Calculated properties

Compound  Symmetry  System  Functional  Remark  Result  measured
monoclinic Li3Fe2O5  C2, No. 5  -  r2SCAN+U  -  computed minimum vertical gap between the valence and conduction bands 0.91 eV  -
tetragonal Na2MoTcO6  I4/m, No. 87  -  r2SCAN  -  net magnetic moment μ 0.00 μ_B/atom  -
YCrB4  Pbam  no spin  r2SCAN  -  density ρ 5.25 g/cm³; cohesion energy 6.06 eV per atom  YCrB4 (YCrB4 type, Pbam): density = 5.14 g/cm³
monoclinic BaCo2O4  C2, No. 5  element: Co  PBEsol+U+V (U and V by linear response)  -  PBEsol+U+V max. site moment 2.69 μ_B  -
tetragonal Mo3As2  P4/m, No. 83  -  r2SCAN  -  enthalpy of formation -0.13 eV per atom  -
orthorhombic LaGdCuO4  Cmcm, No. 63  -  r2SCAN  -  enthalpy of formation -2.86 eV per atom  -
tetragonal SrMn2O4  I41/a, No. 88  -  r2SCAN  -  largest site-resolved magnetic moment 3.09 μ_B; magnetization 0.00 T; energy by which FM order is favored over the best competing order -68 meV per magnetic atom  -
monoclinic PbPSe3  P21/c, No. 14  -  r2SCAN  -  net magnetic moment μ 0.00 μ_B/atom  -
hexagonal ordered Na2.5Li0.5As  P-6m2, No. 187  -  PBE  -  net magnetic moment μ 0.00 μ_B/atom  -
orthorhombic Sb2S3  Ama2, No. 40  -  r2SCAN+rVV10  -  density ρ 4.09 g/cm³; cohesion energy 3.24 eV per atom  Sb2S3 (Pnma): cohesive energy = 3.12 eV per atom (heats of formation); Sb2S3 (stibnite, Pnma): density = 4.63 g/cm³ (calculated from X-ray cell)
triclinic BaPbLaFeO6  P1, No. 1  -  HSE06  -  computed minimum vertical gap between the valence and conduction bands 2.61 eV; density ρ 7.66 g/cm³  -
triclinic LiFeF3  P-1, No. 2  -  PBE  -  average volume per atom 11.1 Å³/atom  -
tetragonal LiNdO2  P4/mmm, No. 123  -  HSE06  4f levels left out  computed minimum vertical gap between the valence and conduction bands 2.27 eV  -
KFeCl4  Pm  -  r2SCAN+U+rVV10  -  density ρ 2.26 g/cm³; energy relative to competing phases 23 meV atom⁻¹  -
cubic YPd3S4  Pm-3n, No. 223  -  r2SCAN  -  average volume per atom 18.6 Å³/atom  -
V5O11  P-1  -  r2SCAN  -  enthalpy of formation -2.54 eV per atom  -